Ta2N (P-31m), P migration by the interstitial mechanism, at rest P takes a site of N and pushes that atom out, at the highest saddle for diffusion in three dimensions, P next to 6 Ta and 1 N, host N displaced off the lattice sites / DFT-r2SCAN / shortest P-Ta distance: 2.29 Å / shortest P-N distance: 2.78 Å / distance of P from the nearest ideal Ta site (an occupied one): 2.02 Å / distance of P from the nearest vacated N site: 2.3 Å